Simulation summary

Ru11Rh [Amm2], +1.2% biaxial strain in the (010) plane; PET-OMat-S (machine-learned potential); atomic volume: 14.0 Å^3/atom